{"compound": "TaTiC2", "space_group": "Pmmn, no. 59", "method": "r2SCAN", "resistivity ρ at 300 K [μΩ-cm]": 15.9}
{"compound": "Ca2Pt3Au3Al4", "space_group": "Cmmm", "method": "optB86b-vdW", "volume per atom [Å^3/atom]": 18.5}
{"compound": "Rb2Mg2AsBi", "space_group": "P4mm", "method": "HSE06", "calculated minimum direct band gap [eV]": 1.150}
{"compound": "ordered GaAlTe0.5Se2.5", "space_group": "Cm, no. 8", "method": "LDA", "ΔHf [eV per atom]": -0.63}